BaCuGa3 (I4mm), on the lattice of BaCuSn3 | DFT-r2SCAN | computed VBM–CBM gap 0.00 eV
HfTeH2 (#160) | TPSS | computed VBM–CBM gap 0.49 eV
6H-SiC, P = 5 GPa | DD-RSH-CAM | computed VBM–CBM gap 3.14 eV; vs lab value: SiC (6H, P63mc) at ambient pressure: band gap = 2.9 eV (298 K)
AuIn intermetallic (#129) | HSEsol | computed VBM–CBM gap 0.00 eV; vs lab value: AuIn (phase not stated): band gap = 0 eV (a metal, no gap)